When the reaction cyclo[C(CH3)CH2CH2CHCHCH]* → cyclo[C(CH3)CH2CHCHCHCH]* + H* on Mo(110) is calculated with rev-vdW-DF2 (remark: this method missed its lab check), the Ea from the adsorbed reactant is 0.26 eV and the transition-state level on the energy profile, with the gas-phase reactant as zero is -2.35 eV.
We ran r2SCAN on an O atom (bonded to 3 In and 1 Zn at 2.09 to 2.19 Å) in amorphous mixed oxide of indium, gallium and zinc in the atomic proportions 2:2:1 (non-defective cell, melt-quench realization 6) (remark: such values missed their lab check; a learned potential made the glass) and found that its oxygen-17 quadrupolar coupling C_Q is 2.28 MHz and its quadrupolar asymmetry parameter ηQ is 0.48.
When an isolated neutral Cr–La atom pair (lowest state identified, atoms colliding head-on, vs. initial relative kinetic energy) is calculated with scalar-relativistic MP2 (remark: not checked against measurements), the closest-approach distance at 1 eV is 1.916 Å, the closest-approach distance at 100 eV is 1.074 Å, the closest-approach distance at 300 eV is 0.853 Å, the closest-approach distance at 1000 eV is 0.616 Å and the closest-approach distance at 3000 eV is 0.4423 Å.
When N on O's site in beta-Ga2O3 (space group C2/m) (charge 0, spin 1/2, on the O site with 3 Ga at a mean 1.87 Å, about Cs symmetry, nucleus: Ga with 5 O at 1.95 to 2.11 Å and 1 N at 1.96 Å, 1.96 Å from the atom with the most spin) is calculated with r2SCAN on HSE06 geometries, the ⁶⁹Ga quadrupole coupling constant is -23.3 MHz and the net unpaired spin inside the atomic Voronoi polyhedron is -0.006 electrons.
When the gas-phase ion-pair formation e⁻ + HfFCl → HfF⁺ + Cl⁻ + e⁻ is calculated with PBE0-D3(BJ)//ωB97X-D3(BJ) (remark: not checked against measurements), the thermochemical reaction threshold ΔE(0 K) is 8.64 eV.
We ran LAK on B2 CaTl (DFT-r2SCAN optimised crystal structure) and found that its ρλ at constant λ is 11.7 ×10⁻¹⁶ Ω m².
When the gas-phase protolysis Cu(acac)2 + CH3OH → Cu(CH3O)(acac) + Hacac (Hacac: acetylacetone (enol), acac: acetylacetonate) is calculated with ωB97M-V//ωB97X-D3(BJ) (remark: this method missed its lab check on transition metals' reaction enthalpies), the H(products) − H(reactants) at 298 K is 104.0 kJ/mol, the Gibbs free energy of reaction at 100 °C and 1 bar is 87.4 kJ/mol, the Gibbs free energy of reaction at 200 °C and 1 bar is 83.1 kJ/mol, the Gibbs free energy of reaction at 300 °C and 1 bar is 78.9 kJ/mol and the Gibbs free energy of reaction at 400 °C and 1 bar is 74.7 kJ/mol.
When a Zn atom (bonded to 5 O; 3.86 Å from the defect) at an O vacancy holding two H (charge +2; as one H on metal and a hydroxyl; the missing O was bonded to 2 In and 2 Ga; nearest metals Ga at 1.8 Å, In at 2.0 Å, Ga at 2.4 Å, In at 2.6 Å and In at 3.7 Å) in InGaZnO4 (amorphous, quench rate = 270 K/ps) is calculated with r2SCAN (remark: such values missed their lab check; a learned potential made the glass; the sign means little, as η is near 1), the ⁶⁷Zn C_Q is -12.8 MHz and the quadrupolar asymmetry parameter ηQ is 0.96.